| Formula | Symmetry | Case | Functional | Result |
|---|---|---|---|---|
| Ca-Cu-Sn compound CaCuSn | No. 129 | (1 0 0) face, thickness t = 8.9 Å | r2SCAN meta-GGA | mean distance to the nearest neighbour 2.722 Å; distance between the film's outermost nuclei 7.108 Å; shortest distance between two atoms 2.566 Å |
| La-Pd-Ga-Al compound LaPdGaAl2 | - | (100)-oriented film, t_film ≈ 9 Å, surface ∥ parent {100}_tet, In replacing the outermost Al | DFT (PBEsol) | mean distance to the nearest neighbour 2.658 Å; height between the outermost atoms 7.574 Å; distance from a replaced site to the nearest atom of the rest of the film 2.703 Å |
| Pb2AuI7 | P-1 | (100) surface, 12.9 Å film | r2SCAN meta-GGA | mean distance to the nearest neighbour 2.864 Å; distance between the film's outermost nuclei 12.04 Å; shortest distance between two atoms 2.649 Å |
| AuAsTe | - | (010)-oriented film, film thickness ~8 Å, plane indexed on the ordered lattice, Bi replacing the outermost As atoms | DFT (PBEsol) | mean distance to the nearest neighbour 2.647 Å; height between the outermost atoms 6.538 Å; distance from a replaced site to the nearest atom of the rest of the film 2.789 Å |